Calculated properties

Within PBEsol ΔSCF on r²SCAN+rVV10 geometries, a Cl atom (bonded to Zn of the surface; accepting an H bond from O) of reacted GaCl3 (split into Cl2Ga (on O) and Cl (on Zn)) on amorphous InGaZnO₄ bearing 6.9 OH groups per square nanometer (0.86 nm⁻² coverage) (remark: its lab check passed, but had no case like this; one small patch, and a learned potential made the glass; the surface is metastable, as it has a lower form; other products may be lower) is found to have an E_B(Cl 2p3/2) (adsorbate-free surface E_vac = 0, calibrated to one experimental line) of 203.09 eV.
A Cl atom (bonded to Ga; accepting an H bond from O; one of 3 alike) of intact adsorbed GaCl3 on amorphous Al₂O₃ bearing 7.2 OH groups per square nanometer (0.90 nm⁻² coverage) was studied in r²SCAN ΔSCF on r²SCAN+rVV10 geometries (remark: its lab check passed, but had no case like this; one small patch, and a learned potential made the glass; the surface is metastable, as it has a lower form; a bond of the surface opens), where its E_B(Cl 2p3/2) (adsorbate-free surface E_vac = 0, calibrated to one experimental line) equals 204.25 eV.
A Cl atom (bonded to Hf of the surface; accepting an H bond from O) of reacted Si2Cl6 (split into Cl5Si2 (on Hf and O) and Cl (on Hf)) on hydroxylated monoclinic HfO2(-111), with 2.3 terminal OH and 2.3 bridging OH per nm² (coverage 0.76 per nm²) was studied in PBEsol ΔSCF on r²SCAN+rVV10 geometries (remark: its lab check passed, but had no case like this; other products may be lower), where its E_B(Cl 2p3/2) (adsorbate-free surface E_vac = 0, calibrated to one experimental line) equals 202.81 eV.
A Cl atom (in AlCl2; bonded to Al, and to Al of the surface) of reacted AlCl3 (split into AlCl2 (on Al and N) and Cl (on Al)) on bare AlN(10-10) (coverage 1.08 per nm²) was studied in HSE06 ΔSCF on r²SCAN+rVV10 geometries (remark: its lab check passed, but had no case like this; other products may be lower), where its E_B(Cl 2p3/2) (adsorbate-free surface E_vac = 0, calibrated to one experimental line) equals 205.09 eV.
Within RPBE ΔSCF on r²SCAN+rVV10 geometries, a Cl atom (bonded to 3 Ru of the surface; one of 2 alike) of reacted GaCl3 (split into ClGa (on Ru) and 2 × Cl (on Ru)) on bare (0001)-oriented ruthenium surface (0.99 nm⁻² coverage) (remark: its lab check passed, but had no case like this; other products may be lower) is found to have a Cl 2p3/2 core-level binding energy relative to E_F (calibrated against one experimental peak) of 198.91 eV.
A Cl atom (bonded to Al, and to Ti of the surface) of intact adsorbed AlMe2Cl on pristine (001) facet of C54-type TiSi₂ (0.64 nm⁻² coverage) was studied in RPBE ΔSCF on r²SCAN+rVV10 geometries (remark: its lab check passed, but had no case like this; the thin slab distorts; the surface is metastable, as it has a lower form; at best metastable, as a reacted form is lower), where its Cl 2p3/2 core-level binding energy relative to E_F (calibrated against one experimental peak) equals 199.40 eV.
A Cl atom (bonded to 3 Cu of the surface; one of 2 alike) of reacted CCl4 (split into CCl2 (on Cu) and 2 × Cl (on Cu)) on bare (111)-oriented copper surface (1.14 nm⁻² coverage) was studied in r²SCAN ΔSCF on r²SCAN+rVV10 geometries (remark: its lab check passed, but had no case like this; other products may be lower), where its Cl 2p3/2 core-level binding energy relative to E_F (calibrated against one experimental peak) equals 198.32 eV.
A Cl atom (bonded to Mo; one of 4 alike) of intact adsorbed MoOCl4 on (0001) surface of α-quartz (SiO₂) with 9.7 geminal silanol groups per nm² (0.70 nm⁻² coverage) was studied in r²SCAN ΔSCF on r²SCAN+rVV10 geometries (remark: its lab check passed, but had no case like this), where its E_B(Cl 2p3/2) (adsorbate-free surface E_vac = 0, calibrated to one experimental line) equals 204.92 eV.
A Cl atom (in ClSi; bonded to Si) of reacted SiCl2 (split into ClSi (on Ir) and Cl (on Ir)) on bare (111)-oriented iridium surface (0.98 nm⁻² coverage) was studied in RPBE ΔSCF on r²SCAN+rVV10 geometries (remark: its lab check passed, but had no case like this; other products may be lower), where its Cl 2p3/2 core-level binding energy relative to E_F (calibrated against one experimental peak) equals 199.14 eV.
A Cl atom (bonded to Ti; Cl-Ti 2.22 Å) of intact adsorbed TiCl4 on clean Si-Co-Si trilayer-terminated CoSi₂(111) (0.91 nm⁻² coverage) was studied in PBEsol ΔSCF on r²SCAN+rVV10 geometries (remark: its lab check passed, but had no case like this; at best metastable, as a reacted form is lower), where its Cl 2p3/2 core-level binding energy relative to E_F (calibrated against one experimental peak) equals 198.25 eV.
A Cl atom (bonded to Mo, and to Ti of the surface; one of 4 alike) of intact adsorbed MoCl5 on bare TiN(100) (coverage 0.86 per nm²) was studied in PBEsol ΔSCF on r²SCAN+rVV10 geometries (remark: its lab check passed, but had no case like this; may be in another magnetic state), where its Cl 2p3/2 core-level binding energy relative to E_F (calibrated against one experimental peak) equals 198.72 eV.
Within HSE06 ΔSCF on r²SCAN+rVV10 geometries, a Cl atom (bonded to Si of the surface; Cl-surface Si 2.05 Å) of the adsorbed product of the step HfCl3* → HfCl2* + Cl* (earlier: HfCl4 dissociates at its bond to Cl) on clean β-Si₃N₄(0001) surface (0.67 nm⁻² coverage) (remark: its lab check passed, but had no case like this; the surface is metastable, as it has a lower form; the product may have lower forms) is found to have an E_B(Cl 2p3/2) (adsorbate-free surface E_vac = 0, calibrated to one experimental line) of 203.85 eV.
A Cl atom (bonded to Al and 2 Ru of the surface) of reacted BCl3 (split into BCl2 (on Ru) and Cl (on Al and Ru)) on clean RuAl(110) slab (1.00 nm⁻² coverage) was studied in PBEsol ΔSCF on r²SCAN+rVV10 geometries (remark: its lab check passed, but had no case like this; other products may be lower), where its Cl 2p3/2 core-level binding energy relative to E_F (calibrated against one experimental peak) equals 198.98 eV.
Within HSE06 ΔSCF on r²SCAN+rVV10 geometries, a Cl atom (in ClMoO2; bonded to Mo) of the adsorbed product of the step O-H* + MoO2Cl2 → O-MoO2Cl* + HCl on Si(111), with one OH on each top Si atom (coverage 0.87 per nm²) (remark: its lab check passed, but had no case like this; an idealized termination; the product may have lower forms; less sure, as electrons probably drifted into a level that the hole pulls down) is found to have an E_B(Cl 2p3/2) (adsorbate-free surface E_vac = 0, calibrated to one experimental line) of 204.29 eV.
Within r²SCAN ΔSCF on r²SCAN+rVV10 geometries, a Cl atom (bonded to Si, and to Ni of the surface) of intact adsorbed SiH3Cl on clean NiSi(010) surface (indexed in Pnma with b as the shortest axis) (0.89 nm⁻² coverage) (remark: its lab check passed, but had no case like this; the thin slab distorts; the surface is metastable, as it has a lower form; partly dissociated, with a bond stretched by over 18%; at best metastable, as a reacted form is lower) is found to have a Cl 2p3/2 core-level binding energy relative to E_F (calibrated against one experimental peak) of 198.09 eV.
A Cl atom (in Cl3Si; bonded to Si; one of 3 alike) of reacted SiCl4 (split into Cl3Si (on O) and Cl (on Mo)) on Mo(110) slab with a p(2×1) array of O adatoms in threefold-coordinated hollows (½ monolayer) (0.89 nm⁻² coverage) was studied in RPBE ΔSCF on r²SCAN+rVV10 geometries (remark: its lab check passed, but had no case like this; other products may be lower), where its Cl 2p3/2 core-level binding energy relative to E_F (calibrated against one experimental peak) equals 200.27 eV.
A Cl atom (bonded to Zr of the surface) of reacted Si2Cl6 (split into Cl4Si2 (on O and Zr) and 2 × Cl (on Zr)) on ZrO₂(1̄11) (monoclinic, clean surface) (0.75 nm⁻² coverage) was studied in PBEsol ΔSCF on r²SCAN+rVV10 geometries (remark: its lab check passed, but had no case like this; other products may be lower), where its E_B(Cl 2p3/2) (adsorbate-free surface E_vac = 0, calibrated to one experimental line) equals 203.07 eV.